Computed values

Calculations on substitutional Ir on the Ta site at the 1/2⟨111⟩ screw dislocation in Ta in Im$\bar{3}$m, #229 (b = 1/2⟨111⟩, line direction ⟨111⟩, defect spacing of 8.5 Å along the line) with RPBE on PBEsol geometries (remark: the same calculation in r2SCAN missed its lab check; only the best place tried, as it's hardly bound or is repelled) yield a defect–dislocation binding energy, positive for attraction of -0.05 eV.
With r2SCAN, we obtain for C replacing N at an edge-type threading dislocation with an a-type Burgers vector in AlN in P6$_{3}$mc, #186 (Burgers vector 1/3⟨11-20⟩, line along [0001], glide plane (1-100), core structure: 4 ring, one defect per 10.0 Å of line) (remark: this method missed its lab check in Si) an E$_{b}$ to the dislocation (q = -1, E$_{b}$ > 0 attractive) of 1.97 eV, an E$_{b}$ to the dislocation (q = +1, E$_{b}$ > 0 attractive) of 3.02 eV and an E$_{b}$ to the dislocation (q = 0, E$_{b}$ > 0 attractive) of 1.75 eV.
With RPBE on PBEsol geometries, we obtain for Ga_Nb at the 1/2⟨111⟩ edge dislocation in Nb in Im$\bar{3}$m, #229 (b = 1/2⟨111⟩, line direction ⟨112⟩, slip plane (110), defect spacing of 8.0 Å along the line) (remark: the same calculation in r2SCAN missed its lab check in other metals) a defect–dislocation binding energy, positive for attraction of 0.40 eV.
With dielectric-dependent r2SCAN hybrid on r2SCAN geometries, we obtain for Ge-site Ti impurity at the 90-degree Shockley partial dislocation in Ge in Fd$\bar{3}$m, #227 (Burgers vector 1/6⟨112⟩, line along ⟨110⟩, glide plane (111), core structure: glide set, with the single-period reconstruction, one defect per 16.1 Å of line) (remark: the same calculation in r2SCAN missed its lab check in Si; the clean core has a lower form, which was corrected for; an electronic state is unsure) a segregation energy from the bulk (charge state -1) to the dislocation core (charge state 0), Fermi level at mid-gap, sign chosen so that positive means attraction of 1.27 eV.
Calculations on oxygen interstitial at the As-core Lomer edge dislocation in AsGa in F$\bar{4}$3m, #216 (Burgers vector 1/2⟨110⟩, line along ⟨110⟩, glide plane (001), core structure: 5/7 ring, one defect per 16.0 Å of line) with r2SCAN (remark: this method missed its lab check in Si; may be much too strong, as the cell's other dislocations add to the shear; includes the potential of a charged line, which depends on the cell; the crystal between the cell's cores is strongly sheared) yield an E$_{b}$ to the dislocation (E$_{b}$ > 0 attractive), E$_{F}$ − E$_{VBM}$ = 0.24 eV of 1.40 eV and an E$_{b}$ to the dislocation (E$_{b}$ > 0 attractive), E$_{F}$ − E$_{VBM}$ = 0.37 eV of 1.57 eV.
With r2SCAN, we obtain for Cu_i at the Al-terminated core of the 30° Shockley partial in AlSb in F$\bar{4}$3m, #216 (Burgers vector 1/6⟨112⟩, line along ⟨110⟩, glide plane (111), core structure: glide set, with its core atoms paired along the line, one defect per 17.5 Å of line) (remark: this method missed its lab check in Si; includes the potential of a charged line, which depends on the cell) an E$_{b}$ to the dislocation (E$_{b}$ > 0 attractive), E$_{F}$ − E$_{VBM}$ = 0.14 eV of 0.48 eV and an E$_{b}$ to the dislocation (E$_{b}$ > 0 attractive), E$_{F}$ − E$_{VBM}$ = 1 eV of 0.48 eV.
With r2SCAN, we obtain for Ge_In at the In core of the Lomer edge dislocation in InP in F$\bar{4}$3m, #216 (Burgers vector 1/2⟨110⟩, line along ⟨110⟩, glide plane (001), core structure: 5/7 ring, one defect per 16.7 Å of line) (remark: this method missed its lab check in Si; includes the potential of a charged line, which depends on the cell; the crystal between the cell's cores is strongly sheared) an E$_{b}$ to the dislocation (E$_{b}$ > 0 attractive), E$_{F}$ − E$_{VBM}$ = 0.37 eV of 1.25 eV and an E$_{b}$ to the dislocation (E$_{b}$ > 0 attractive), E$_{F}$ − E$_{VBM}$ = 0.61 eV of 1.25 eV.
Calculations on Be on Ga's site at the perfect basal screw dislocation in GaN in P63mc (Burgers vector 1/3⟨11-20⟩, line along ⟨11-20⟩, core structure: shuffle set, in the middle of a six-membered ring, one defect per 12.7 Å of line) with HSE06 on r2SCAN geometries (remark: the same calculation in r2SCAN missed its lab check in Si) yield an E$_{b}$ to the dislocation (E$_{b}$ > 0 attractive), E$_{F}$ − E$_{VBM}$ = 0.16 eV of 1.54 eV and an E$_{b}$ to the dislocation (E$_{b}$ > 0 attractive), E$_{F}$ − E$_{VBM}$ = 2.98 eV of 0.78 eV.